At the WC level, cubic AlMnPtRh (F-43m) shows an energy of formation of -0.67 eV/atom.
At the r²SCAN+rVV10 level, Ir2CoAl4 (R-3m) shows an energy of formation of -0.76 eV/atom.
According to r²SCAN, zinc-blende aluminum arsenide (F-43m) has an energy of formation of -0.63 eV/atom. Experiment gives it a formation enthalpy of -116.3 kJ/mol, or -0.6027 eV/atom (298.15 K).
According to MACE-MPA-0 (machine-learned potential), orthorhombic Cu3Pd3V2 (C222) (remark: not the ground state) has an energy of formation of -0.10 eV/atom.